Computed values

DFT (PBEsol) run on single Cu atom adsorbed on a pseudomorphic Ru bilayer on Ir(111) (remark: not checked against measurements; the added element's arrangement is assumed) finished: lowest hopping diffusion barrier = 0.125 eV
HSE06 on r²SCAN+rVV10 geometries run on t-HfO2 (112) slab in vacuum (P42/nmc, 8 cation layers), indices referred to a 3.6 × 3.6 × 5.2 Å cell, in-plane lattice parameters optimized, as-cut areas used, clean surfaces (remark: not checked against measurements) finished: parent-crystal ΔE vs. bulk monoclinic (P21/c) = 154.7 meV per cation